## OH-covered 4H-SiC (0001) face (one OH per topmost silicon atom), Al atom (bonded to 3 C, and to O of the surface) of intact adsorbed AlMe3, surface concentration Γ = 1.02 nm⁻²
r²SCAN+rVV10 results
remark: an idealized termination
shortest bond length Al-C: 1.97 Å
longest bond length Al-C: 1.98 Å
bond length Al-O (to the surface): 2.06 Å
height above the adsorbate-free surface's top heavy atom: 2.1 Å

## wurtzite AlN (space group P63mc), O on N's site next to S on N's site, charge +1, spin 1/2, about C1 symmetry, nucleus: N with 4 Al at 1.86 to 1.90 Å, 1.86 Å from the atom with the most spin
PBEsol on HSE06 geometries results
remark: this charge is never the stable one
isotropic ¹⁴N hyperfine coupling a: 27.2 MHz
axial ¹⁴N hyperfine coupling b (A∥ = a + 2b): 2.18 MHz
quadrupole coupling eQVzz/h of ¹⁴N: -0.45 MHz
net spin on the atom (in its Voronoi cell): 0.051 electrons

## amorphous In2O3, O atom (bonded to 4 In at 2.11 to 2.23 Å), defect-free, quenched sample 5
r2SCAN results
remark: such values missed their lab check; a learned potential made the glass
quadrupole coupling C_Q of ¹⁷O: -2.64 MHz
field-gradient asymmetry η: 0.75

## gaseous (CF3)2CHOH, name: hexafluoroisopropanol
binary-encounter-Bethe (BEB) theory on G0W0 levels//ωB97X-D3(BJ) results
remark: not checked against measurements
electron-impact ionization rate coefficient (Maxwellian electrons, kT = 2 eV): 3.6e-17 m³/s
electron-impact ionization rate coefficient (Maxwellian electrons, kT = 3 eV): 5.6e-16 m³/s
electron-impact ionization rate coefficient (Maxwellian electrons, kT = 5 eV): 6.4e-15 m³/s
electron-impact ionization rate coefficient (Maxwellian electrons, kT = 10 eV): 5.3e-14 m³/s

## gaseous SiClBrI, name: bromochloroiodosilyl radical
binary-encounter-Bethe (BEB) theory on Hartree-Fock orbitals with an ωB97M-V threshold results
remark: this method missed its lab check
peak total electron-impact ionization cross section: 14.8 Å²

## InAlP2 (P-4m2) with Zn on 12.5% of the Al sites (1.4×10²¹ cm⁻³), ordered alloy, periodic array of neutral dopants, at the undoped r2SCAN lattice, no spin-orbit coupling
HSE06 on r²SCAN geometries results
remark: this method missed its lab check
optical effective mass along c (undoped host with as many holes in rigid bands): 0.690 m_e
optical effective mass perpendicular to c (undoped host with as many holes in rigid bands): 0.656 m_e

## RuTi (space group Pm-3m), Be on Ti's site
optB86b-vdW on r²SCAN geometries results
remark: not checked against measurements; may not be converged with the cell's size
solution energy (against bulk Be and bulk Ti): 0.85 eV

## clean Ni(111), O atom (in CO; bonded to C) of reacted Mo(CO)6 (split into C5MoO5 (on Ni) and CO (on Ni)), surface concentration Γ = 1.20 nm⁻²
r²SCAN+rVV10 results
remark: other products may be lower
bond length O-C: 1.18 Å
height above the adsorbate-free surface's top heavy atom: 2.5 Å

## non-crystalline Ga-Zn oxide of metal composition Ga:Zn = 1:1, H atom (of a hydroxyl; nearest O at 1.013 and 1.57 Å; its O has Ga at 1.83 Å (which has 4 O), Ga at 1.92 Å (5 O)) at interstitial H (charge +1; as a hydroxyl; nearest metals Zn at 2.5 Å, Ga at 2.5 Å, Ga at 2.5 Å, Ga at 2.6 Å and Zn at 2.8 Å)
r2SCAN results
remark: such values missed their lab check, which had only other elements; a learned potential made the glass; includes a lasting rearrangement of the glass
quadrupole coupling C_Q of ²H: 0.162 MHz
field-gradient asymmetry η: 0.16

## reaction ZrHCp2Cl* → ZrCp2Cl* + H* on Al-terminated D023-ZrAl3(110)
harmonic transition-state theory on rev-vdW-DF2 results
remark: this method missed its lab check on barriers; an earlier saddle may be higher
log10 of the forward rate constant in s⁻¹ (200 °C): 5.7
log10 of the forward rate constant in s⁻¹ (300 °C): 6.8
log10 of the forward rate constant in s⁻¹ (400 °C): 7.7
log10 of the backward rate constant in s⁻¹ (300 °C, per site at unit coverages): 8.0

## gaseous SiOCl, name: chlorooxosilicon
G0W0@ωB97X-D3(BJ)//ωB97X-D3(BJ) results
remark: not checked against measurements
binding energy of occupied level 7 (counted from the highest, with levels of like energy grouped): 13.8 eV
binding energy of occupied level 8 (counted from the highest, with levels of like energy grouped): 14.2 eV
binding energy of occupied level 9 (counted from the highest, with levels of like energy grouped): 16.6 eV
binding energy of occupied level 10 (counted from the highest, with levels of like energy grouped): 17.2 eV
binding energy of occupied level 11 (counted from the highest, with levels of like energy grouped): 26.5 eV
binding energy of occupied level 12 (counted from the highest, with levels of like energy grouped): 28.9 eV

## non-crystalline Ga-Zn oxide of metal composition Ga:Zn = 1:5, Ga atom (bonded to 4 O; 2.85 Å from the defect) at an O vacancy (charge +2; the missing O was bonded to 2 Ga and 1 Zn; nearest metals Zn at 2.3 Å, Ga at 2.9 Å, Ga at 2.9 Å, Zn at 3.0 Å and Zn at 3.2 Å)
LAK on r²SCAN geometries results
remark: such values missed their lab check; a learned potential made the glass; includes a lasting rearrangement of the glass
quadrupole coupling C_Q of ⁷¹Ga: -14.9 MHz